DFT results

Task: estimate the HISS result for an In dangling bond (backed by two P and one O) with Mg in place of the In near the interface of Al2O3 on In-terminated InP(001) (0.4 Å into the InP from interface 1, its upper cation-terminated (001) face against Al2O3) (remark: one site in one model; includes a wider rearrangement of the stack; a hybrid's energy for a metal is a doubtful reference; not checked against measurements).
Answer: passivation reaction energy (negative if exothermic) exchanging atoms with hcp Mg and tetragonal In (Fermi level at mid-gap of InP) -1.56 eV